optB88-vdW//r2SCAN+rVV10 gives an inhibitor layer of 1-octanethiol (bound by OctSH + OH* → C8H17S* + H2O) on amorphous HfO2 with 6.7 OH per nm² (1.19 nm² cell) (remark: r2SCAN+rVV10 missed its lab check on layers' densities and losses; one patch of a glass that a learned potential made) a differential reaction energy per molecule between coverages of 0 and 0.8 nm⁻² of -0.72 eV.

r2SCAN+rVV10 gives tris(cyclopentadienyl)lanthanum adsorbed on pristine TiN(100) (lateral cell area: 1.16 nm²) a d(La_ads–N_surf), shortest of 3.14 angstrom and a net Bader charge of the adsorbed molecule of -0.12 e.

HSE06-D3(BJ)//r2SCAN+rVV10 gives the reaction O-H* + Ru(EtCp)2 → O-Ru(EtCp)* + EtCpH (Ru(EtCp)2 = bis(ethylcyclopentadienyl)ruthenium) at a full inhibitor layer of phenylphosphonic acid (bound by PhPO3H2 + OH* → PC6H6O3* + H2O; 3.4 per nm²) on a-SiO₂ slab with 4.1 surface OH per nm² (lateral cell area: 1.45 nm²) (remark: not checked against measurements; a structure isn't fully relaxed; from a constrained structure, not a true saddle; one patch of a glass that a learned potential made; the slab has a lower form) a transition-state energy relative to the separated reactants of 9.74 eV and a barrier height measured from the adsorbed state of 10.50 eV.

transition-state theory on r2SCAN+rVV10 predicts that the reaction Si(OH)(OtBu)3 → Si(OH)(OtBu)2* + OtBu* (Si(OH)(OtBu)3 = tris(tert-butoxy)(hydroxy)silane) at a full inhibitor layer of aniline (bound by aniline → C6H6N* + ½ H2; 2.7 per nm²) on bare W(110) (1.48 nm² cell, gas at 10 Pa) (remark: not checked against measurements; from a constrained structure, not a true saddle; with estimated vibrations) has a log10[k(250 °C)/s⁻¹] for the adsorbed precursor state reacting of -48.8.